First-principles data

| formula | symmetry | functional | PBEsol volume at 300 K including vibrational effects [Å³ per atom] |
|---|---|---|---|
| HfOsP | P-62m, hexagonal | PBEsol, at 300 K with vibrations | 14.95 |